baddeleyite-type hafnium(IV) oxide, native O interstitial paired with a native O interstitial, charge +1, spin 1/2, about C1 symmetry, nucleus: O with 3 Hf at 2.05 to 2.11 Å and 1 O at 2.25 Å, 2.25 Å from the atom with the most spin
functional: r2SCAN on HSE06 geometries
quadrupole coupling eQVzz/h of ¹⁷O: 1.20 MHz
net spin on the atom (in its Voronoi cell): 0.124 electrons

alpha-quartz SiO2 in P3221, Be on Si's site, charge -1, spin 1/2, about C1 symmetry, nucleus: O with 1 Si at 1.62 Å and 1 Be at 1.64 Å, 2.27 Å from the atom with the most spin
functional: r2SCAN on HSE06 geometries
quadrupole coupling eQVzz/h of ¹⁷O: -6.95 MHz
net spin on the atom (in its Voronoi cell): 0.456 electrons

alpha-Al2O3 in R-3c, interstitial O next to interstitial O, charge +1, spin 1/2, about C1 symmetry, nucleus: O with 1 O at 1.39 Å and 2 Al at 1.79 to 1.84 Å, part of the defect, 3.36 Å from the atom with the most spin
functional: r2SCAN on HSE06 geometries
quadrupole coupling eQVzz/h of ¹⁷O: -18.8 MHz
net spin on the atom (in its Voronoi cell): 0.015 electrons

indium gallium zinc oxide in P2/m, substitutional Ag on the Ga site, Ga and Zn ordered in rows, charge +1, spin 1/2, about Cs symmetry, nucleus: O with 1 Ag at 1.97 Å and 3 In at 2.23 to 2.37 Å, 3.09 Å from the atom with the most spin
functional: r2SCAN on HSE06 geometries
quadrupole coupling eQVzz/h of ¹⁷O: -7.50 MHz
net spin on the atom (in its Voronoi cell): 0.010 electrons